First-principles data

Formula	Symmetry	Case	measured	Theory	Result
GaVO$_{4}$ (gallium orthovanadate)	No. 82	substitutional W on the vanadium site (W$_{V}$)	-	the study of a defect (r2SCAN, against HSE06's band edges, with one trapped carrier's self-interaction removed)	E$_{form}$ (mid-gap Fermi level, growth conditions favoring the defect) 0.44 eV
ordered Hg$_{0.2}$Cd$_{0.8}$O	No. 87	-	-	r2SCAN	shear modulus G 43 GPa; Young's modulus 118 GPa
Ba$_{7}$Sr$_{8}$SbO$_{2}$(O$_{2}$)$_{15}$	No. 1	-	-	r2SCAN0	crystallographic density D$_{x}$ 5.15 g/cm3; energy above the convex hull of competing phases 134 meV per atom
wurtzite gallium(III) antimonide	-	-	-	r2SCAN+rVV10	volume per atom 28.4 Å³ per atom
LiCu2PSe4	I-42m	-	-	r2SCAN+rVV10	crystallographic density D$_{x}$ 4.78 g/cm3; energy above the convex hull of competing phases 15 meV per atom; atomisation energy per atom 3.46 eV atom⁻¹
monazite-type CaSO4	P21/c	-	CaSO4 (anhydrite, Cmcm): shear modulus 33.6 GPa (isotropic polycrystalline average), Young's modulus 79 GPa	r2SCAN	shear modulus G 38 GPa; Young's modulus 97 GPa
LuTiO$_{3}$ perovskite	-	-	-	r2SCAN+U	net spin moment 0.20 Bohr magnetons per atom
HgZn3Se4	Pmn21	Sb on Se's site	-	r2SCAN+rVV10, against HSE06's band edges	acceptor level above the VBM 0.71 eV; depth ΔE of the deepest defect level from the closer of E$_{c}$ and E$_{v}$ 0.71 eV